Q: What does PBE+D3(BJ) give for a sheet of W2S3Se [Cm] (2 layers) (remark: doubtful)?
A: The ionization energy is 5.1 eV.

Task: estimate the PBE+D3(BJ) result for an ultrathin sheet of orthorhombic HfTi3N4Cl4 [Cmm2] (1 monolayer) (remark: doubtful).
Answer: ionization energy 6.5 eV

Task: estimate the revPBE result for rhombohedral BaCaF4(11-20) [R-3m] (thickness t = 6.2 Å).
Answer: ionization energy 5.7 eV

Q: What does HSE06+D3(BJ) give for the (010) surface of SnGeN2 [Ima2] (7.7 Å film)?
A: The ionization energy is 5.1 eV.

Q: What does LDA give for rhombohedral In2PAs(11-20) [R3m] (thickness t = 10.6 Å)?
A: The ionization energy is 5.1 eV.

Task: estimate the r2SCAN result for beta-Zn2V2O7(110) (thickness t = 5.0 Å).
Answer: ionization energy 8.0 eV

Q: What does PBE give for trigonal In2AlP2As(11-20) [P3m1] (thickness t = 6.2 Å)?
A: The ionization energy is 5.3 eV.

Q: What does PBE give for monoclinic GeSi2N4(010) [P21/m] (thickness t = 4.4 Å)?
A: The ionization energy is 5.9 eV.